Ru(0001) slab with an ordered (2×2) overlayer of O adatoms in threefold hcp positions (¼ monolayer), surface Ru atom (bonded to 9 Ru, and to N of the adsorbate; 1.1 Å below the adsorbate-free surface's top heavy atom) beside intact adsorbed NF3, coverage 0.99 per nm²
functional: r²SCAN ΔSCF on r²SCAN+rVV10 geometries
remark: its lab check passed, but had no case like this; at best metastable, as a reacted form is lower
Ru 3d5/2 XPS peak position on a Fermi-referenced binding-energy scale calibrated with one measured line: 279.62 eV
Ru 3d5/2 chemical shift referenced to the substrate's own Ru 3d5/2 line: -0.37 eV
Ru 3d5/2 initial-state shift vs. the substrate line: -0.39 eV
final-state term of ΔEB(Ru 3d5/2) relative to the substrate peak: 0.02 eV